formula  space group  method  result  lab value
Ni3Mo2Ge  P63/mmc, no. 194  PBEsol  volumetric mass density 9.97 g/cm³; decomposition energy (negative if stable) -4 meV per atom; DOS at E_F 1.09 per eV per atom  -
SeO3 (selenium(VI) oxide)  Ama2, no. 40  r²SCAN+rVV10  volumetric mass density 3.72 g/cm³; decomposition energy (negative if stable) 190 meV per atom; cohesive energy 3.20 eV per atom  SeO3 (P-421c): density = 3.44 g/cm³
PtRh3LaB  P6/mmm, no. 191  r2SCAN  volumetric mass density 11.40 g/cm³; decomposition energy (negative if stable) -7 meV per atom; cohesive energy 6.07 eV per atom; DOS at E_F 0.80 per eV per atom  -
FeCo5Ge3  P63/mcm  r2SCAN  volumetric mass density 9.01 g/cm³; decomposition energy (negative if stable) 145 meV per atom; cohesive energy 4.43 eV per atom; DOS at E_F 0.48 per eV per atom  -
Sc3S4  Cmmm  r2SCAN  volumetric mass density 3.13 g/cm³; decomposition energy (negative if stable) 6 meV per atom; cohesive energy 5.61 eV per atom; DOS at E_F 0.26 per eV per atom  -
CuAg2AsSe4  I-42m, no. 121  r2SCAN  volumetric mass density 5.72 g/cm³; decomposition energy (negative if stable) 52 meV per atom; cohesive energy 2.93 eV per atom  -
Ti4KN5  R-3m, no. 166  r2SCAN  volumetric mass density 4.62 g/cm³; cohesive energy 5.97 eV per atom; DOS at E_F 0.22 per eV per atom  -
GaRhCoMn  F-43m, no. 216  r2SCAN  volumetric mass density 9.14 g/cm³; decomposition energy (negative if stable) 42 meV per atom; cohesive energy 4.49 eV per atom; DOS at E_F 0.31 per eV per atom  -
Ni7Ca3C2  R-3m, no. 166  r2SCAN  volumetric mass density 5.89 g/cm³; decomposition energy (negative if stable) 23 meV per atom; cohesive energy 4.65 eV per atom; DOS at E_F 0.31 per eV per atom  -
cubic strontium titanium trioxide  -  r2SCAN  volumetric mass density 5.10 g/cm³; decomposition energy (negative if stable) -46 meV per atom  density = 5.12 g/cm³ (tausonite, cubic perovskite)
NiTeO3  Pnma  r²SCAN+U  volumetric mass density 6.63 g/cm³; decomposition energy (negative if stable) 44 meV per atom  -
ZnCo4Si3  R3, no. 146  r2SCAN  volumetric mass density 7.28 g/cm³; decomposition energy (negative if stable) 33 meV per atom; DOS at E_F 0.21 per eV per atom  -